Calculated properties

* bare TiN(100) versus amorphous HfO2 with 6.7 OH per nm², initial uptake of tetrakis(dimethylamido)hafnium after the inhibitor (dimethylamino)trimethylsilane (100 Pa; a layer with a one-molecule gap in each cell wherever it stays), precursor at 10 Pa: transition-state theory on rev-vdW-DF2//r2SCAN+rVV10 (no better than guessing on published processes) (remark: this method missed its lab check on sticking probabilities; first steps on ideal surfaces, not a film's selectivity; one patch of a glass that a learned potential made; this approach missed its lab check on selectivity; uptake on HfO2 is rough; uptake on TiN(100) may be too high) orders of magnitude in uptake-rate ratio, TiN(100) over HfO2, at 150 °C 3.1, orders of magnitude in uptake-rate ratio, TiN(100) over HfO2, at 250 °C 4.3